First-principles data

| crystal | symmetry | case | theory | remark | result |
|---|---|---|---|---|---|
| ZrPb2O6 | C222 | - | MACE-MPA-0 (machine-learned potential) | without LO-TO splitting | maximum zone-center phonon frequency (no LO-TO splitting) 768 1/cm |
| GdYO2 | R3m | +2% equibiaxial strain in (0001), other strain components zero | PBE | - | mean nearest-neighbour (NN) spacing 2.310 angstrom; minimum first-shell distance around Gd 2.368 angstrom; maximum first-shell Gd–neighbour separation r_max 2.400 angstrom |
| MnCo7 | Cmm2 | +3% uniaxial strain along [100] | PBE | - | magnetization M 1.71 Bohr magnetons per atom |
| Al2CO | F-43m | - | HSEsol | doubtful: it includes the strain energy of another functional's geometry | relative energy vs. R3m ordering 8.607 meV atom⁻¹ |